LAK gives Pb₂FeBiO₆ (lead iron bismuth oxide) (No. 123) (same cell size and shape as Pb₂FeNbO₆) a N(E) within ~0.2 eV of E_F of 0.107 states/eV per atom, a spin polarization ratio near the Fermi energy of 64.94 % and a maximum local spin moment of 3.953 Bohr magnetons.
r²SCAN+rVV10 predicts that L12 PdFe₃ has a N(E) within ~0.2 eV of E_F of 0.975 states/eV per atom, a spin polarization ratio near the Fermi energy of -70.57 % and a maximum local spin moment of 3.025 Bohr magnetons.
AM05 predicts that Cd₂AsF (No. 160) (external pressure of 2 GPa) (remark: doubtful) has a N(E) within ~0.2 eV of E_F of 0.032 states/eV per atom.
r²SCAN predicts that TaNbAsP (No. 44) ((010) plane strained biaxially by -1.2%) has a N(E) within ~0.2 eV of E_F of 0.150 states/eV per atom, a mean Fermi speed of 3.534 10⁵ m/s, a strain energy E_s of 4.452 meV per atom and an average of the two in-plane principal stresses (tension taken as positive) of -3.517 GPa.